Relaxed structures from a DFT study of a neutral N atom on Si's site in H-covered Si(111)

They can include metastable forms and reference structures, such as a clean host or a free molecule. Learned potentials proposed many of the starting structures, and made any amorphous part.

A slab (H18NSi107), relaxed in r2SCAN+rVV10 with the first 27 atoms held:
126
Lattice="11.5311 0 0 -5.7655 9.9862 0 0 0 32.5" pbc="T T F"
H 0 2.219 6
H 3.844 2.219 6
H 7.687 2.219 6
H -1.922 5.548 6
H 1.922 5.548 6
H 5.766 5.548 6
H -3.844 8.877 6
H 0 8.877 6
H 3.844 8.877 6
Si 0 2.219 7.49
Si 3.844 2.219 7.49
Si 7.687 2.219 7.49
Si -1.922 5.548 7.49
Si 1.922 5.548 7.49
Si 5.766 5.548 7.49
Si -3.844 8.877 7.49
Si 0 8.877 7.49
Si 3.844 8.877 7.49
Si 1.922 1.11 8.275
Si 5.766 1.11 8.275
Si 9.609 1.11 8.275
Si 0 4.438 8.275
Si 3.844 4.438 8.275
Si 7.687 4.438 8.275
Si -1.922 7.767 8.275
Si 1.922 7.767 8.275
Si 5.766 7.767 8.275
Si 1.922 1.109 10.623
Si 5.765 1.11 10.624
Si 9.61 1.11 10.624
Si 0 4.438 10.623
Si 3.844 4.438 10.623
Si 7.688 4.44 10.626
Si -1.923 7.766 10.626
Si 1.922 7.766 10.623
Si 5.768 7.766 10.626
Si 0.002 -0.001 11.409
Si 3.844 0 11.409
Si 7.688 -0.001 11.406
Si -1.921 3.329 11.409
Si 1.923 3.328 11.407
Si 5.766 3.329 11.409
Si -3.843 6.657 11.424
Si 0.001 6.656 11.409
Si 3.845 6.656 11.409
Si 0.002 0 13.762
Si 3.844 0 13.762
Si -1.919 3.328 13.762
Si 1.923 3.328 13.759
Si 5.766 3.328 13.762
Si -3.842 6.657 13.785
Si 0.002 6.655 13.762
Si 3.845 6.655 13.761
Si 1.924 9.985 13.757
Si 0.003 2.219 14.546
Si 3.844 2.219 14.547
Si 7.69 2.217 14.541
Si 1.924 5.545 14.546
Si 0.003 8.876 14.541
Si 3.846 8.875 14.541
Si -1.912 5.542 14.558
Si 5.76 5.542 14.559
Si -3.842 8.884 14.559
Si 0.005 2.218 16.9
Si 3.843 2.22 16.901
Si 7.691 2.216 16.892
Si -1.905 5.538 16.915
Si 1.925 5.544 16.9
Si 5.754 5.539 16.916
Si -3.842 8.89 16.916
Si 0.004 8.875 16.892
Si 3.847 8.875 16.892
Si 1.925 1.133 17.714
Si 5.768 1.108 17.674
Si 9.613 1.106 17.676
Si 0.026 4.423 17.71
Si 3.825 4.424 17.714
Si 7.69 4.435 17.672
Si -1.918 7.766 17.671
Si 1.927 7.766 17.675
Si 5.769 7.765 17.673
Si 5.769 1.108 20.024
Si 9.618 1.105 20.025
Si 7.692 4.438 20.016
Si -1.919 7.763 20.016
Si 1.93 7.762 20.025
Si 5.774 7.762 20.018
Si 1.922 1.136 20.083
Si 0.027 4.422 20.078
Si 3.821 4.425 20.083
Si -1.923 3.329 20.799
Si 5.775 3.331 20.796
Si -3.837 6.653 20.803
Si 0 6.658 20.799
Si 3.861 6.658 20.803
Si -1.919 9.977 20.796
Si 1.928 9.983 20.806
Si 5.773 9.971 20.803
Si 1.926 3.326 20.983
N 1.941 3.317 22.876
Si 0.039 0.046 23.143
Si 3.802 0.059 23.136
Si -1.836 3.316 23.138
Si 5.693 3.335 23.136
Si 0.054 6.589 23.138
Si 3.823 6.601 23.143
Si -3.825 6.646 23.151
Si 1.929 9.982 23.157
Si 0.332 2.366 23.599
Si 3.526 2.402 23.62
Si 1.96 5.187 23.599
Si 7.689 2.213 23.909
Si -1.895 5.532 23.897
Si 5.773 5.547 23.9
Si -3.839 8.87 23.9
Si 0.006 8.878 23.908
Si 3.849 8.874 23.915
H 0.623 2.552 25.049
H 1.945 4.842 25.049
H 3.238 2.569 25.071
H 7.689 2.219 25.404
H -1.888 5.528 25.393
H 5.766 5.535 25.396
H -3.833 8.882 25.396
H 0.001 8.876 25.404
H 3.849 8.874 25.41

A slab (H18NSi107, net moment 1 μB), relaxed in r2SCAN+rVV10 with the first 27 atoms held:
126
Lattice="11.5311 0 0 -5.7655 9.9862 0 0 0 32.5" pbc="T T F"
H 0 2.219 6
H 3.844 2.219 6
H 7.687 2.219 6
H -1.922 5.548 6
H 1.922 5.548 6
H 5.766 5.548 6
H -3.844 8.877 6
H 0 8.877 6
H 3.844 8.877 6
Si 0 2.219 7.49
Si 3.844 2.219 7.49
Si 7.687 2.219 7.49
Si -1.922 5.548 7.49
Si 1.922 5.548 7.49
Si 5.766 5.548 7.49
Si -3.844 8.877 7.49
Si 0 8.877 7.49
Si 3.844 8.877 7.49
Si 1.922 1.11 8.275
Si 5.766 1.11 8.275
Si 9.609 1.11 8.275
Si 0 4.438 8.275
Si 3.844 4.438 8.275
Si 7.687 4.438 8.275
Si -1.922 7.767 8.275
Si 1.922 7.767 8.275
Si 5.766 7.767 8.275
Si 1.923 1.109 10.623
Si 5.766 1.109 10.624
Si 9.61 1.11 10.623
Si 0.001 4.438 10.624
Si 3.845 4.437 10.623
Si 7.688 4.441 10.628
Si -1.924 7.765 10.627
Si 1.922 7.766 10.623
Si 5.766 7.767 10.623
Si 0.002 -0.001 11.406
Si 3.845 -0.001 11.41
Si 7.689 -0.001 11.407
Si -1.92 3.328 11.411
Si 1.924 3.327 11.408
Si 5.767 3.328 11.41
Si 0.001 6.656 11.411
Si 3.845 6.656 11.406
Si 7.683 6.66 11.421
Si 0.003 -0.001 13.758
Si 3.846 0 13.764
Si -1.918 3.328 13.765
Si 1.927 3.326 13.761
Si 5.767 3.327 13.764
Si 0.003 6.655 13.765
Si 3.846 6.655 13.758
Si 7.678 6.663 13.78
Si 1.924 9.985 13.759
Si 0.007 2.215 14.545
Si 7.691 2.216 14.545
Si -1.925 5.55 14.542
Si 1.929 5.544 14.545
Si 0.004 8.875 14.545
Si 3.847 8.874 14.54
Si 3.847 2.217 14.552
Si 5.755 5.54 14.562
Si -3.842 8.889 14.562
Si 0.011 2.216 16.898
Si 3.851 2.215 16.909
Si 7.694 2.215 16.897
Si 1.931 5.54 16.898
Si 5.745 5.533 16.922
Si -1.931 5.553 16.89
Si -3.841 8.902 16.922
Si 0.007 8.873 16.897
Si 3.85 8.873 16.891
Si -0.003 4.44 17.648
Si 1.934 1.14 17.738
Si 5.776 1.103 17.688
Si 9.619 1.105 17.675
Si 3.824 4.412 17.738
Si 7.683 4.435 17.676
Si -1.921 7.772 17.676
Si 1.931 7.761 17.675
Si 5.773 7.763 17.673
Si 5.79 1.095 20.042
Si 9.633 1.105 20.024
Si -0.01 4.444 19.985
Si 7.68 4.432 20.023
Si 1.938 7.749 20.024
Si -1.92 7.777 20.023
Si 5.785 7.756 20.016
Si 1.942 1.157 20.117
Si 3.813 4.397 20.117
Si -1.921 3.333 20.784
Si 5.782 3.308 20.841
Si -3.831 6.65 20.81
Si 3.872 6.642 20.795
Si -0.003 6.655 20.784
Si -5.738 9.969 20.795
Si -1.896 9.982 20.841
Si 1.955 9.967 20.809
Si 1.835 3.379 20.98
N 1.559 3.538 22.744
Si 0.115 0.083 23.129
Si -1.812 3.331 23.128
Si 3.83 6.516 23.129
Si 0.053 6.561 23.128
Si 5.899 3.284 23.192
Si -3.838 6.655 23.161
Si -1.816 9.893 23.192
Si 2.002 9.94 23.158
Si 0.343 2.485 23.581
Si 1.863 5.118 23.581
Si 4.071 2.088 23.95
Si 7.841 2.166 23.931
Si -1.909 5.54 23.897
Si 5.794 5.505 23.922
Si 0.123 8.77 23.931
Si 3.926 8.829 23.895
Si -3.793 8.873 23.922
H 0.657 2.619 25.031
H 1.904 4.779 25.031
H 7.836 2.173 25.426
H 3.748 2.274 25.395
H -1.888 5.529 25.393
H 5.775 5.536 25.418
H 0.114 8.771 25.426
H 3.918 8.834 25.391
H -3.829 8.875 25.418

A slab (H18NSi107), relaxed in r2SCAN+rVV10 with the first 27 atoms held:
126
Lattice="11.5311 0 0 -5.7655 9.9862 0 0 0 32.5" pbc="T T F"
H 0 2.219 6
H 3.844 2.219 6
H 7.687 2.219 6
H -1.922 5.548 6
H 1.922 5.548 6
H 5.766 5.548 6
H -3.844 8.877 6
H 0 8.877 6
H 3.844 8.877 6
Si 0 2.219 7.49
Si 3.844 2.219 7.49
Si 7.687 2.219 7.49
Si -1.922 5.548 7.49
Si 1.922 5.548 7.49
Si 5.766 5.548 7.49
Si -3.844 8.877 7.49
Si 0 8.877 7.49
Si 3.844 8.877 7.49
Si 1.922 1.11 8.275
Si 5.766 1.11 8.275
Si 9.609 1.11 8.275
Si 0 4.438 8.275
Si 3.844 4.438 8.275
Si 7.687 4.438 8.275
Si -1.922 7.767 8.275
Si 1.922 7.767 8.275
Si 5.766 7.767 8.275
Si 1.921 1.111 10.623
Si 5.766 1.109 10.619
Si 9.611 1.111 10.623
Si 0 4.438 10.621
Si 3.842 4.438 10.623
Si 7.69 4.439 10.623
Si -1.921 7.765 10.623
Si 1.922 7.765 10.623
Si 5.766 7.767 10.642
Si 0.001 0.01 11.423
Si 3.845 -0.001 11.4
Si 7.688 -0.001 11.4
Si -1.918 3.33 11.408
Si 1.92 3.33 11.408
Si 5.766 3.328 11.4
Si -3.834 6.651 11.422
Si 0.001 6.654 11.408
Si 3.835 6.651 11.423
Si 3.846 -0.001 13.748
Si 5.767 3.327 13.748
Si 1.923 9.985 13.747
Si 0.001 0.022 13.783
Si -1.916 3.33 13.761
Si 1.918 3.331 13.761
Si -3.822 6.645 13.782
Si 3.825 6.645 13.782
Si 0.002 6.651 13.761
Si 3.844 2.219 14.527
Si 7.69 2.217 14.528
Si 5.767 5.546 14.526
Si -3.841 8.876 14.526
Si 0.003 8.875 14.528
Si 3.846 8.875 14.525
Si 0.002 2.256 14.592
Si -1.887 5.528 14.589
Si 1.891 5.528 14.592
Si 3.844 2.219 16.874
Si 7.694 2.217 16.874
Si 5.768 5.549 16.867
Si -3.843 8.874 16.867
Si 0.005 8.871 16.874
Si 3.851 8.872 16.865
Si 0.001 2.272 16.972
Si -1.875 5.521 16.969
Si 1.877 5.521 16.971
Si 1.921 1.102 17.644
Si 5.769 1.107 17.646
Si 9.617 1.097 17.646
Si 3.85 4.443 17.644
Si 7.686 4.441 17.645
Si -1.925 7.767 17.645
Si 1.936 7.766 17.646
Si 5.77 7.764 17.646
Si 0.001 4.438 17.98
N 0.012 4.434 19.943
Si 5.769 1.107 19.992
Si 1.882 1.167 19.977
Si 9.646 1.152 19.979
Si 3.774 4.444 19.977
Si 7.761 4.43 19.979
Si -1.878 7.705 19.979
Si 1.902 7.712 19.979
Si 5.778 7.76 19.991
Si -1.667 3.442 20.599
Si 1.671 3.475 20.611
Si 0.03 6.376 20.597
Si 3.841 0 20.752
Si 5.764 3.33 20.753
Si -3.827 6.647 20.762
Si 3.851 6.657 20.764
Si -5.762 9.98 20.764
Si 1.929 9.981 20.757
Si -1.853 3.355 22.96
Si 1.855 3.367 22.968
Si 0.011 6.582 22.958
Si 5.768 3.334 23.09
Si -3.83 6.649 23.114
Si 3.849 6.652 23.116
Si -5.759 9.984 23.116
Si -1.925 9.98 23.089
Si 1.935 9.978 23.095
Si 3.797 2.245 23.747
Si 0.003 2.231 23.838
Si 7.739 2.244 23.753
Si -1.892 5.53 23.827
Si 1.912 5.539 23.838
Si 0.004 8.818 23.751
Si 5.775 5.543 23.873
Si -3.835 8.87 23.873
Si 3.85 8.873 23.877
H 3.654 2.327 25.235
H 7.869 2.33 25.243
H -0.006 8.659 25.241
H 0.004 2.291 25.331
H -1.835 5.497 25.32
H 1.86 5.509 25.331
H 5.776 5.528 25.369
H -3.821 8.877 25.369
H 3.842 8.878 25.373

A slab (H18NSi107), relaxed in r2SCAN+rVV10 with the first 27 atoms held:
126
Lattice="11.5311 0 0 -5.7655 9.9862 0 0 0 32.5" pbc="T T F"
H 0 2.219 6
H 3.844 2.219 6
H 7.687 2.219 6
H -1.922 5.548 6
H 1.922 5.548 6
H 5.766 5.548 6
H -3.844 8.877 6
H 0 8.877 6
H 3.844 8.877 6
Si 0 2.219 7.49
Si 3.844 2.219 7.49
Si 7.687 2.219 7.49
Si -1.922 5.548 7.49
Si 1.922 5.548 7.49
Si 5.766 5.548 7.49
Si -3.844 8.877 7.49
Si 0 8.877 7.49
Si 3.844 8.877 7.49
Si 1.922 1.11 8.275
Si 5.766 1.11 8.275
Si 9.609 1.11 8.275
Si 0 4.438 8.275
Si 3.844 4.438 8.275
Si 7.687 4.438 8.275
Si -1.922 7.767 8.275
Si 1.922 7.767 8.275
Si 5.766 7.767 8.275
Si 1.921 1.111 10.621
Si 5.764 1.108 10.619
Si 9.609 1.111 10.624
Si -0.002 4.437 10.621
Si 3.841 4.439 10.624
Si 7.689 4.437 10.624
Si -1.921 7.765 10.622
Si 1.921 7.764 10.624
Si 5.773 7.771 10.641
Si 0.001 0.015 11.426
Si -1.921 3.328 11.412
Si 1.917 3.328 11.408
Si 5.765 3.327 11.401
Si -3.829 6.649 11.426
Si -0.002 6.653 11.408
Si 3.844 6.657 11.41
Si -1.923 9.985 11.4
Si 1.921 9.985 11.4
Si 5.762 3.325 13.749
Si -1.924 9.984 13.748
Si 1.919 9.982 13.749
Si 0.002 0.034 13.787
Si -1.922 3.327 13.767
Si 1.914 3.33 13.761
Si -3.813 6.64 13.787
Si -0.001 6.648 13.761
Si 3.845 6.656 13.763
Si 3.838 2.216 14.529
Si 7.682 2.213 14.532
Si 1.915 5.542 14.548
Si 5.774 5.544 14.526
Si -3.846 8.873 14.525
Si -0.003 8.871 14.528
Si 3.848 8.881 14.524
Si -0.005 2.265 14.613
Si -1.884 5.518 14.611
Si 3.828 2.215 16.876
Si 7.673 2.206 16.881
Si 1.919 5.544 16.903
Si 5.781 5.542 16.867
Si -3.857 8.867 16.864
Si -0.007 8.861 16.875
Si 3.853 8.888 16.864
Si -0.006 2.295 17.003
Si -1.862 5.504 16.999
Si 1.901 1.094 17.64
Si 5.745 1.094 17.649
Si 3.858 4.442 17.637
Si -1.943 7.755 17.64
Si 1.939 7.774 17.634
Si 5.76 7.758 17.649
Si 9.599 1.11 17.665
Si 7.687 4.421 17.667
Si 0.088 4.492 17.976
N 0.328 4.638 19.8
Si 9.536 1.034 20.003
Si 5.699 1.067 19.996
Si 1.82 1.186 19.969
Si 3.759 4.436 19.974
Si 7.601 4.389 20.007
Si -1.899 7.641 19.968
Si 1.891 7.691 19.97
Si 5.767 7.754 19.996
Si 1.641 3.551 20.547
Si 0.067 6.311 20.54
Si -1.999 9.94 20.74
Si 9.429 3.196 20.827
Si 5.659 3.28 20.781
Si 3.839 6.646 20.767
Si 7.669 6.608 20.774
Si 1.831 9.913 20.785
Si 5.723 9.971 20.776
Si 1.741 3.355 22.912
Si -0.06 6.489 22.907
Si 5.658 3.285 23.122
Si 3.786 6.617 23.118
Si 7.631 6.606 23.125
Si -2.004 9.935 23.075
Si 1.836 9.906 23.127
Si 5.701 9.949 23.126
Si 9.479 3.241 23.158
Si 3.662 2.208 23.718
Si -0.097 8.721 23.722
Si -0.075 2.194 23.847
Si -1.97 5.481 23.838
Si 1.845 5.5 23.832
Si 7.541 2.13 23.916
Si 5.701 5.502 23.887
Si -3.908 8.829 23.877
Si 3.779 8.832 23.888
H 3.477 2.287 25.202
H -0.126 8.523 25.206
H 0.043 2.248 25.337
H 1.788 5.468 25.325
H -1.857 5.552 25.327
H 7.515 2.124 25.414
H 5.711 5.502 25.382
H -3.879 8.844 25.372
H 3.787 8.838 25.384

A slab (H18NSi107, net moment 1 μB), relaxed in r2SCAN+rVV10 with the first 27 atoms held:
126
Lattice="11.5311 0 0 -5.7655 9.9862 0 0 0 32.5" pbc="T T F"
H 0 2.219 6
H 3.844 2.219 6
H 7.687 2.219 6
H -1.922 5.548 6
H 1.922 5.548 6
H 5.766 5.548 6
H -3.844 8.877 6
H 0 8.877 6
H 3.844 8.877 6
Si 0 2.219 7.49
Si 3.844 2.219 7.49
Si 7.687 2.219 7.49
Si -1.922 5.548 7.49
Si 1.922 5.548 7.49
Si 5.766 5.548 7.49
Si -3.844 8.877 7.49
Si 0 8.877 7.49
Si 3.844 8.877 7.49
Si 1.922 1.11 8.275
Si 5.766 1.11 8.275
Si 9.609 1.11 8.275
Si 0 4.438 8.275
Si 3.844 4.438 8.275
Si 7.687 4.438 8.275
Si -1.922 7.767 8.275
Si 1.922 7.767 8.275
Si 5.766 7.767 8.275
Si 1.921 1.111 10.621
Si 5.764 1.108 10.62
Si 9.609 1.11 10.624
Si -0.002 4.437 10.621
Si 3.842 4.439 10.624
Si 7.688 4.437 10.624
Si -1.921 7.765 10.621
Si 1.922 7.764 10.624
Si 5.776 7.772 10.64
Si 0.001 0.016 11.426
Si -1.921 3.328 11.412
Si 1.918 3.328 11.408
Si 5.764 3.327 11.402
Si -3.829 6.649 11.426
Si -0.002 6.653 11.408
Si 3.847 6.659 11.409
Si -1.923 9.985 11.4
Si 1.921 9.985 11.402
Si -1.925 9.983 13.748
Si 0.001 0.035 13.787
Si 1.915 3.331 13.761
Si 5.762 3.325 13.751
Si 9.608 3.326 13.768
Si -3.812 6.639 13.787
Si -0.001 6.648 13.761
Si 3.851 6.66 13.76
Si 1.918 9.982 13.751
Si 3.838 2.215 14.529
Si 7.681 2.213 14.536
Si 1.922 5.546 14.536
Si 5.776 5.544 14.529
Si -3.848 8.872 14.524
Si -0.005 8.87 14.529
Si 3.848 8.885 14.528
Si -0.006 2.265 14.612
Si -1.883 5.516 14.613
Si 3.824 2.214 16.876
Si 7.668 2.206 16.885
Si 5.786 5.54 16.872
Si 1.932 5.551 16.885
Si -3.861 8.863 16.863
Si -0.011 8.859 16.876
Si 3.851 8.894 16.871
Si -0.008 2.294 17.002
Si -1.858 5.498 17.002
Si 1.897 1.089 17.638
Si 3.86 4.441 17.637
Si -1.948 7.75 17.638
Si 1.936 7.775 17.636
Si 5.74 1.091 17.652
Si 9.595 1.118 17.678
Si 7.689 4.417 17.678
Si 5.755 7.757 17.653
Si 0.111 4.498 17.962
N 0.392 4.66 19.756
Si 9.515 1.036 20.019
Si 5.686 1.059 19.998
Si 1.807 1.181 19.966
Si 3.761 4.433 19.975
Si 7.578 4.385 20.019
Si -1.915 7.626 19.966
Si 1.88 7.694 19.975
Si 5.754 7.756 20
Si 1.643 3.557 20.531
Si 0.063 6.295 20.531
Si -2.013 9.928 20.736
Si 5.646 3.273 20.787
Si 3.827 6.643 20.769
Si 7.65 6.604 20.78
Si 1.819 9.905 20.787
Si 5.707 9.974 20.781
Si 9.364 3.183 20.897
Si 1.712 3.347 22.898
Si -0.086 6.458 22.899
Si 5.633 3.273 23.129
Si 3.767 6.608 23.121
Si 7.611 6.597 23.131
Si -2.025 9.922 23.071
Si 1.811 9.89 23.13
Si 5.681 9.942 23.132
Si 9.431 3.22 23.223
Si 3.632 2.197 23.708
Si -0.121 8.695 23.708
Si 1.825 5.487 23.829
Si -0.096 2.186 23.856
Si -1.995 5.47 23.856
Si 5.681 5.492 23.891
Si -3.929 8.821 23.879
Si 3.758 8.823 23.891
Si 7.495 2.102 23.955
H 3.436 2.276 25.191
H -0.151 8.486 25.191
H 0.061 2.237 25.342
H 1.766 5.451 25.322
H -1.873 5.583 25.343
H 7.425 2.061 25.45
H 5.69 5.495 25.387
H -3.894 8.84 25.374
H 3.766 8.829 25.387

A slab (H18NSi107), relaxed in r2SCAN+rVV10 with the first 27 atoms held:
126
Lattice="11.5311 0 0 -5.7655 9.9862 0 0 0 32.5" pbc="T T F"
H 0 2.219 6
H 3.844 2.219 6
H 7.687 2.219 6
H -1.922 5.548 6
H 1.922 5.548 6
H 5.766 5.548 6
H -3.844 8.877 6
H 0 8.877 6
H 3.844 8.877 6
Si 0 2.219 7.49
Si 3.844 2.219 7.49
Si 7.687 2.219 7.49
Si -1.922 5.548 7.49
Si 1.922 5.548 7.49
Si 5.766 5.548 7.49
Si -3.844 8.877 7.49
Si 0 8.877 7.49
Si 3.844 8.877 7.49
Si 1.922 1.11 8.275
Si 5.766 1.11 8.275
Si 9.609 1.11 8.275
Si 0 4.438 8.275
Si 3.844 4.438 8.275
Si 7.687 4.438 8.275
Si -1.922 7.767 8.275
Si 1.922 7.767 8.275
Si 5.766 7.767 8.275
Si 5.763 1.111 10.61
Si 9.614 1.11 10.61
Si 7.688 4.44 10.608
Si -1.923 7.766 10.608
Si 1.924 7.763 10.61
Si 5.769 7.765 10.607
Si 1.921 1.154 10.661
Si 0.037 4.417 10.661
Si 3.805 4.416 10.661
Si 7.688 0 11.376
Si -1.919 3.334 11.374
Si 5.763 3.336 11.372
Si -3.842 6.656 11.378
Si -0.003 6.652 11.374
Si 3.852 6.651 11.373
Si -5.756 9.981 11.373
Si -1.929 9.984 11.372
Si 1.922 3.328 11.672
Si 7.688 0 13.717
Si 0.038 0.052 13.705
Si 3.801 0.065 13.705
Si -1.844 3.322 13.707
N 1.93 3.323 13.658
Si 5.688 3.334 13.705
Si 0.044 6.594 13.707
Si 3.818 6.6 13.705
Si -3.834 6.652 13.716
Si 0.257 2.337 14.341
Si 1.947 5.268 14.342
Si 3.586 2.368 14.351
Si 7.684 2.223 14.471
Si -1.907 5.54 14.478
Si 5.769 5.548 14.479
Si -3.842 8.874 14.479
Si -0.005 8.878 14.471
Si 3.849 8.874 14.471
Si 0.062 2.248 16.717
Si 3.778 2.257 16.724
Si 1.928 5.48 16.718
Si 7.688 2.224 16.805
Si -1.912 5.542 16.823
Si 5.766 5.544 16.824
Si -3.84 8.878 16.824
Si -0.004 8.874 16.806
Si 3.852 8.872 16.805
Si 5.73 1.131 17.515
Si 9.646 1.128 17.517
Si 1.925 7.727 17.518
Si 1.922 1.115 17.597
Si 0.017 4.429 17.59
Si 3.839 4.436 17.597
Si 7.693 4.438 17.6
Si -1.919 7.763 17.6
Si 5.77 7.764 17.601
Si 1.924 1.113 19.945
Si 5.743 1.123 19.882
Si 9.634 1.121 19.884
Si 0.01 4.433 19.94
Si 3.842 4.435 19.945
Si 7.692 4.437 19.947
Si 1.924 7.74 19.884
Si -1.919 7.764 19.947
Si 5.769 7.765 19.948
Si 7.689 -0.001 20.621
Si 0.001 0.002 20.717
Si 3.848 0.001 20.717
Si -1.914 3.324 20.716
Si 1.926 3.326 20.74
Si 5.767 3.325 20.717
Si -3.84 6.655 20.733
Si 0.008 6.653 20.716
Si 3.842 6.656 20.717
Si 7.689 -0.001 22.983
Si 0.001 0.002 23.068
Si 3.85 0.001 23.068
Si -1.915 3.324 23.067
Si 1.926 3.327 23.091
Si 5.768 3.324 23.068
Si -3.84 6.656 23.083
Si 0.008 6.655 23.067
Si 3.843 6.657 23.068
Si 0.002 2.215 23.842
Si 3.851 2.215 23.842
Si 7.692 2.201 23.801
Si -1.914 5.543 23.831
Si 1.926 5.549 23.842
Si 5.766 5.544 23.831
Si -3.84 8.879 23.831
Si 0.019 8.882 23.801
Si 3.831 8.884 23.801
H 7.694 2.147 25.296
H -0.008 2.21 25.338
H 3.862 2.209 25.337
H -1.903 5.537 25.327
H 5.755 5.538 25.327
H 1.926 5.56 25.338
H -3.84 8.891 25.327
H 0.066 8.907 25.296
H 3.783 8.912 25.295

A slab (H18NSi107, net moment 1 μB), relaxed in r2SCAN+rVV10 with the first 27 atoms held:
126
Lattice="11.5311 0 0 -5.7655 9.9862 0 0 0 32.5" pbc="T T F"
H 0 2.219 6
H 3.844 2.219 6
H 7.687 2.219 6
H -1.922 5.548 6
H 1.922 5.548 6
H 5.766 5.548 6
H -3.844 8.877 6
H 0 8.877 6
H 3.844 8.877 6
Si 0 2.219 7.49
Si 3.844 2.219 7.49
Si 7.687 2.219 7.49
Si -1.922 5.548 7.49
Si 1.922 5.548 7.49
Si 5.766 5.548 7.49
Si -3.844 8.877 7.49
Si 0 8.877 7.49
Si 3.844 8.877 7.49
Si 1.922 1.11 8.275
Si 5.766 1.11 8.275
Si 9.609 1.11 8.275
Si 0 4.438 8.275
Si 3.844 4.438 8.275
Si 7.687 4.438 8.275
Si -1.922 7.767 8.275
Si 1.922 7.767 8.275
Si 5.766 7.767 8.275
Si 5.783 1.099 10.613
Si 9.629 1.106 10.611
Si -0.007 4.442 10.619
Si 7.674 4.434 10.607
Si -1.925 7.781 10.607
Si 1.935 7.752 10.611
Si 5.782 7.758 10.607
Si 1.926 1.18 10.682
Si 3.785 4.4 10.682
Si 3.851 0.01 11.385
Si 5.761 3.317 11.385
Si 9.6 3.332 11.369
Si -3.83 6.65 11.382
Si 3.869 6.637 11.368
Si -0.008 6.664 11.369
Si -5.736 9.975 11.368
Si 1.947 9.972 11.379
Si 1.821 3.387 11.682
N 1.543 3.548 13.496
Si 0.116 0.079 13.698
Si -1.831 3.324 13.705
Si 5.876 3.286 13.72
Si 3.833 6.518 13.698
Si -3.828 6.649 13.723
Si 0.05 6.581 13.705
Si -1.83 9.912 13.72
Si 2.003 9.939 13.72
Si 0.282 2.448 14.286
Si 1.865 5.189 14.286
Si 4.065 2.091 14.55
Si 7.807 2.168 14.494
Si -1.9 5.535 14.486
Si 5.805 5.499 14.491
Si 0.104 8.799 14.494
Si 3.934 8.824 14.467
Si -3.782 8.867 14.491
Si 0.185 2.232 16.688
Si 2.003 5.381 16.688
Si 7.803 2.17 16.832
Si -1.84 5.5 16.832
Si 5.846 5.493 16.836
Si -3.756 8.835 16.836
Si 0.1 8.801 16.832
Si 3.942 8.82 16.804
Si 3.977 2.142 16.862
Si 9.777 1.082 17.507
Si 2.03 7.636 17.507
Si 5.904 1.03 17.62
Si 2.028 1.071 17.6
Si 0.091 4.386 17.607
Si 3.93 4.366 17.6
Si 7.776 4.388 17.614
Si -1.834 7.716 17.614
Si 5.858 7.714 17.61
Si 9.755 1.064 19.883
Si 2.034 7.664 19.883
Si 5.888 1.039 19.961
Si 2.028 1.059 19.952
Si 0.103 4.379 19.955
Si 3.941 4.372 19.952
Si 7.787 4.38 19.961
Si -1.822 7.71 19.961
Si 5.868 7.708 19.959
Si -1.816 3.264 20.725
Si 5.869 3.262 20.736
Si -3.741 6.598 20.746
Si 0.109 6.598 20.725
Si 3.949 6.589 20.734
Si -5.653 9.929 20.734
Si -1.813 9.93 20.736
Si 2.067 9.902 20.654
Si 2.023 3.27 20.75
Si 2.054 9.91 23.013
Si -1.813 3.262 23.076
Si 2.028 3.267 23.101
Si 5.872 3.262 23.086
Si -3.738 6.596 23.096
Si 0.112 6.597 23.076
Si 3.95 6.592 23.086
Si -5.655 9.927 23.086
Si -1.811 9.927 23.086
Si 7.799 2.134 23.812
Si -1.81 5.483 23.838
Si 0.129 8.823 23.812
Si 3.954 8.813 23.837
Si 0.105 2.156 23.854
Si 3.953 2.156 23.857
Si 2.029 5.489 23.854
Si 5.873 5.481 23.851
Si -3.732 8.817 23.851
H 7.8 2.083 25.307
H 0.092 2.156 25.35
H -1.797 5.476 25.334
H 2.023 5.499 25.35
H 5.863 5.481 25.347
H -3.737 8.825 25.347
H 0.174 8.847 25.307
H 3.926 8.829 25.332
H 3.957 2.154 25.352
